{"formula": "Eu2Zn4SiGe3", "sg": "Amm2", "xc": "PBEsol+D3(BJ)+U", "remark": "doubtful: it includes the strain energy of another functional's geometry", "E_mix (ref. EuZn₂Si₂ and EuZn₂Ge₂, both I4/mmm) [meV per atom]": 1.355}
{"formula": "Eu2Zn4Si3Ge", "sg": "Amm2", "xc": "PBEsol+D3(BJ)+U", "remark": "doubtful: it includes the strain energy of another functional's geometry", "E_mix (ref. EuZn₂Si₂ and EuZn₂Ge₂, both I4/mmm) [meV per atom]": 2.179}